Calculated properties

Calculations on W6ZnSiS6 (P-6) with PET-OMAD-S (machine-learned potential) yield a Voigt–Reuss–Hill shear modulus of 37.41 GPa, a polycrystalline Young's modulus (Hill) of 95.47 GPa, a c11 of 122.4 GPa, a c12 of 19.89 GPa, a c13 of 16.83 GPa and a c33 of 354.4 GPa.
Calculations on cadmium(II) telluride (CdTe) with PBE yield a Voigt–Reuss–Hill shear modulus of 13.40 GPa, a polycrystalline Young's modulus (Hill) of 35.67 GPa, a relative energy vs. the wurtzite polymorph of -4.13 meV atom⁻¹, a ν_VRH of 0.331 and a polycrystalline longitudinal elastic wave velocity v_l of 3.105 km s⁻¹. Experiment gives it a shear modulus of 14 GPa (polycrystal, 298 K), a Young's modulus of 37 GPa (zincblende), a Poisson's ratio of 0.41 (zincblende) and a longitudinal speed of sound of 3.35 km/s (zincblende).
With PET-OMat-S+D3(BJ) (machine-learned potential), we obtain for Sn3SSe5 (P3m1) a Voigt–Reuss–Hill shear modulus of 16.87 GPa, a polycrystalline Young's modulus (Hill) of 42.99 GPa, a c11 of 107.3 GPa, a c12 of 34.40 GPa, a c13 of 18.77 GPa and a c33 of 21.29 GPa.
Calculations on InGaSe3 (P63/mmc) with MACE-MPA-0 (machine-learned potential) yield a Voigt–Reuss–Hill shear modulus of 10.19 GPa, a polycrystalline Young's modulus (Hill) of 28.75 GPa, a c11 of 70.52 GPa, a c12 of 65.67 GPa, a c13 of 30.79 GPa and a c33 of 90.37 GPa.
With MEAM (force field), we obtain for MnFe2CoNi8 (C2/m) a Voigt–Reuss–Hill shear modulus of 83.56 GPa and a polycrystalline Young's modulus (Hill) of 217.9 GPa.
With CHGNet 0.3.0 (machine-learned potential), we obtain for Nb (Im-3m) a Voigt–Reuss–Hill shear modulus of 9.69 GPa, a polycrystalline Young's modulus (Hill) of 28.37 GPa, a c11 of 163.4 GPa, a c12 of 115.9 GPa, a c44 of 4.78 GPa and a ν_VRH of 0.464. Experiment gives Nb (Im-3m) a shear modulus of 37.5 GPa (bcc, polycrystal, 298 K), a Young's modulus of 110 GPa (bcc, 294 K), a C11 of 247 GPa (bcc), a C12 of 139 GPa (bcc, single crystal), a C44 of 28.7 GPa (bcc, single crystal, adiabatic) and a Poisson's ratio of 0.387 (isotropic mean value).
Calculations on ordered Sc0.5Ga0.5N (R-3m) with PBEsol yield a Voigt–Reuss–Hill shear modulus of 132.4 GPa, a polycrystalline Young's modulus (Hill) of 330.3 GPa, a c11 of 430.7 GPa, a c12 of 128.8 GPa and a c13 of 98.18 GPa.
With PET-MAD-S 1.6 (machine-learned potential), we obtain for Ge5C3 (Pmm2) a Voigt–Reuss–Hill shear modulus of 94.97 GPa and a polycrystalline Young's modulus (Hill) of 230.2 GPa.
Calculations on NiO8ICl (R3) with rVV10 yield a Voigt–Reuss–Hill shear modulus of 17.47 GPa, a polycrystalline Young's modulus (Hill) of 42.47 GPa, a c11 of 57.26 GPa, a c12 of 18.90 GPa, a c13 of 12.32 GPa and a c33 of 32.72 GPa.
Calculations on ZrSSe (P2/m) with PET-MAD-S 1.6+D3(BJ) (machine-learned potential) yield a Voigt–Reuss–Hill shear modulus of 23.17 GPa and a polycrystalline Young's modulus (Hill) of 56.88 GPa.
With PBEsol, we obtain for rock-salt InN (Fm-3m) (on the lattice of ZrN) a Voigt–Reuss–Hill shear modulus of 125.6 GPa, a polycrystalline Young's modulus (Hill) of 320.3 GPa, a c11 of 394.0 GPa, a c12 of 159.5 GPa and a c44 of 131.4 GPa.
Calculations on WMoTe4 (P-6m2) with PET-OMat-S+D3(BJ) (machine-learned potential) yield a Voigt–Reuss–Hill shear modulus of 33.80 GPa, a polycrystalline Young's modulus (Hill) of 83.07 GPa, a c11 of 126.3 GPa, a c12 of 38.97 GPa, a c13 of 21.53 GPa and a c33 of 68.86 GPa.
With MACE-MPA-0 (machine-learned potential), we obtain for RuIr2Co3 (P3m1) a Voigt–Reuss–Hill shear modulus of 132.5 GPa, a polycrystalline Young's modulus (Hill) of 343.0 GPa, a c11 of 527.1 GPa, a c12 of 207.5 GPa, a c13 of 155.1 GPa and a c33 of 431.8 GPa.
With PET-OMAD-S (machine-learned potential), we obtain for In2GaAl4Sb7 (Imm2) a Voigt–Reuss–Hill shear modulus of 24.89 GPa, a polycrystalline Young's modulus (Hill) of 63.53 GPa, a ν_VRH of 0.276, a Vickers hardness H_V from an empirical formula of 3.759 GPa, a polycrystalline longitudinal elastic wave velocity v_l of 4.051 km s⁻¹ and a speed of sound (shear waves, polycrystal) of 2.253 km s⁻¹.
With EAM (force field), we obtain for TiWCoAl5 (P4/mmm) a Voigt–Reuss–Hill shear modulus of 35.49 GPa, a polycrystalline Young's modulus (Hill) of 96.94 GPa, a c11 of 154.2 GPa, a c12 of 118.3 GPa, a c13 of 101.3 GPa and a c33 of 138.6 GPa.
Calculations on ScGaO3 (C2/m) with PBEsol yield a Voigt–Reuss–Hill shear modulus of 65.14 GPa and a polycrystalline Young's modulus (Hill) of 171.2 GPa.